1. ordered ZnSn0.0625Si0.9375N2 [#1]: r2SCANh calculated electronic band gap E_g with SOC included 4.40 eV, density 5.07 g/cm³, formation energy with respect to competing phases 12 meV atom⁻¹
2. In7GaAl8As16 [P-4]: HSE06 hybrid DFT calculated electronic band gap E_g with SOC included 1.48 eV
3. Mg31Ti8SnN32 [#1]: r2SCANh calculated electronic band gap E_g with SOC included 1.87 eV, density 3.31 g/cm³, formation energy with respect to competing phases 63 meV atom⁻¹
4. Zn16PbSn8Si7P32 [#81]: r2SCANh calculated electronic band gap E_g with SOC included 1.98 eV, density 4.20 g/cm³, formation energy with respect to competing phases 22 meV atom⁻¹
5. KLa2CuMo4O16 [#1]: HSE06 hybrid DFT calculated electronic band gap E_g with SOC included 2.78 eV
6. Mg3BeGa8Te16 [#81]: HSE06 hybrid DFT calculated electronic band gap E_g with SOC included 1.74 eV
7. Dy15Mg2I15Cl32 [#1]: HSE06 hybrid DFT (remark: 4f levels left out) calculated electronic band gap E_g with SOC included 2.82 eV
8. RuSi15C16 [#156]: r2SCANh calculated electronic band gap E_g with SOC included 1.54 eV, density 3.55 g/cm³, formation energy with respect to competing phases 139 meV atom⁻¹
9. Ba24Th7TiS56 [#38]: HSE06 hybrid DFT calculated electronic band gap E_g with SOC included 2.64 eV
10. Ag16Be8Ge7TeO32 [C2]: HSE06 hybrid DFT calculated electronic band gap E_g with SOC included 1.80 eV, density 6.41 g/cm³, formation energy with respect to competing phases 57 meV atom⁻¹
11. Mg7Ga8SnSe12S8 [P-1]: HSE06+D3 calculated electronic band gap E_g with SOC included 0.75 eV, density 4.38 g/cm³, formation energy with respect to competing phases 34 meV atom⁻¹
12. Ag16BiAl7B8Se32 [#81]: r2SCANh calculated electronic band gap E_g with SOC included 1.71 eV